r2SCAN predicts that P segregated at the Σ9 (114)[1-10] symmetric tilt grain boundary in bcc W (solute coverage of one atom per 0.85 nm²) (remark: this method missed its lab check) has a segregation energy from a substitutional site in bulk W (negative if bound) (most stable site) of -3.01 eV.